* ordered In<sub>0.5</sub>Ga<sub>0.5</sub>N in #160, +2.4% [11-20]/[1-100] shear strain: SevenNet-0+D3(BJ) (machine-learned potential) strain energy 1.722 meV/atom, tangential stress 1.690 GPa
* NaAgBaFeV<sub>2</sub>O<sub>8</sub> in #156, ε<sub>biax</sub> = -1% in the (0001) plane: HSE06 strain energy 1.726 meV/atom, average in-plane stress (tensile positive) -1.899 GPa
* stannite Ag<sub>2</sub>ZnSiSe<sub>4</sub>, -1.5% (001) biaxial strain, out-of-plane dimension fixed: SevenNet-l3i5 (machine-learned potential) strain energy 3.832 meV/atom, average in-plane stress (tensile positive) -1.690 GPa
* MgPb<sub>3</sub>S<sub>4</sub> in #12, ε<sub>biax</sub> = +1% in the (001) plane: PET-OMat-S (machine-learned potential) strain energy 1.384 meV/atom, average in-plane stress (tensile positive) 0.886 GPa
* Cu2GaAlO4 in P-3m1, +1.6% biaxial strain in the (0001) plane, other dimensions held: optB88-vdW strain energy 5.135 meV/atom, average in-plane stress (tensile positive) 5.083 GPa
* half-Heusler YNiBi in F-43m, -2% biaxial strain in the (001) plane: PET-OMat-S+D3(BJ) (machine-learned potential) strain energy 11.92 meV/atom, average in-plane stress (tensile positive) -4.533 GPa
* Fe<sub>3</sub>CoN<sub>4</sub> in #215, ε<sub>biax</sub> = +1.5% in the (001) plane: PET-OMat-S (machine-learned potential) strain energy 2.568 meV/atom, average in-plane stress (tensile positive) 3.056 GPa
* CsPbBr3 in Cmcm, +2% uniaxial strain along [100], other dimensions held: PBEsol strain energy 1.265 meV/atom, longitudinal stress in uniaxial tension (+) or compression (−) 0.558 GPa
* face-centered cubic Rh, uniaxial ε_[111] = +2.4%, ε<sub>⊥</sub> = 0: PET-MAD-S 1.6 (machine-learned potential) strain energy 10.66 meV/atom, longitudinal stress in uniaxial tension (+) or compression (−) 9.942 GPa
* Fe6GaGe in P-6m2, -2% biaxial strain in the (0001) plane: PET-OMat-S (machine-learned potential) strain energy 10.60 meV/atom, average in-plane stress (tensile positive) -7.270 GPa
* AlInB<sub>8</sub>P<sub>6</sub>Sb<sub>4</sub> in #6, +2% [010] uniaxial strain: r2SCAN strain energy 3.989 meV/atom, longitudinal stress in uniaxial tension (+) or compression (−) 3.893 GPa
* rhombohedral BaBiO3 in R-3, -2% uniaxial strain along [0001]: SCAN+rVV10 strain energy 2.893 meV/atom, longitudinal stress in uniaxial tension (+) or compression (−) -2.717 GPa
* Sr2RuCuZn6 in C2/m, +3% biaxial strain in the (001) plane: PET-OMat-S (machine-learned potential) strain energy 6.424 meV/atom, average in-plane stress (tensile positive) 1.562 GPa
* Zr<sub>2</sub>NiS<sub>4</sub> in #8, -3% [010] uniaxial strain: BEEF-vdW strain energy 7.993 meV/atom, longitudinal stress in uniaxial tension (+) or compression (−) -4.288 GPa
* In2Al5Sb6As in R3m, -4.5% biaxial strain in the (0001) plane, other dimensions held: PET-MAD-S 1.6 (machine-learned potential) strain energy 49.28 meV/atom, average in-plane stress (tensile positive) -6.430 GPa
* Zr2PdMn3Al2 in P3m1, -1.6% biaxial strain in the (10-10) plane: r2SCAN (remark: doubtful) strain energy 5.708 meV/atom, average in-plane stress (tensile positive) -3.306 GPa
* ordered Ta<sub>0.25</sub>Nb<sub>0.75</sub>P<sub>2</sub> in #1, ε<sub>biax</sub> = +3.6% in the (001) plane: GAM (remark: doubtful: it relaxed to a cell whose proportions differ from the given one's by over 8%) strain energy 22.85 meV/atom, average in-plane stress (tensile positive) 6.759 GPa
* Pd<sub>4</sub>AuCuSn<sub>2</sub> in #47, ε<sub>biax</sub> = -1.5% in the (001) plane: PET-OMat-S (machine-learned potential) strain energy 3.608 meV/atom, average in-plane stress (tensile positive) -2.401 GPa
* C14H16Cl2N2O6 in P-1, +2.4% biaxial strain in the (100) plane, other dimensions held: rVV10 strain energy 1.012 meV/atom, average in-plane stress (tensile positive) 0.657 GPa
* moganite (SiO<sub>2</sub>) in #15, +1.5% [100] uniaxial strain: BKS (force field) (remark: doubtful) strain energy 0.986 meV/atom, longitudinal stress in uniaxial tension (+) or compression (−) 1.746 GPa
* Ta<sub>2</sub>Se in #129, ε<sub>biax</sub> = -2% in the (001) plane: HSE06+D3(BJ) (remark: doubtful) strain energy 19.50 meV/atom
* Sr<sub>2</sub>PbB<sub>3</sub>P<sub>3</sub>O<sub>15</sub> in #5, +3% [100] uniaxial strain: PBEsol strain energy 3.814 meV/atom, longitudinal stress in uniaxial tension (+) or compression (−) 3.594 GPa
* NbPdSi in #62, ε<sub>biax</sub> = -1% in the (001) plane: PET-OMAD-S (machine-learned potential) strain energy 2.909 meV/atom, average in-plane stress (tensile positive) -3.178 GPa
* Hf<sub>5</sub>Mn<sub>4</sub>Cu in #123, -2.4% [110] uniaxial strain: MACE-MPA-0 (machine-learned potential) strain energy 5.120 meV/atom, longitudinal stress in uniaxial tension (+) or compression (−) -4.196 GPa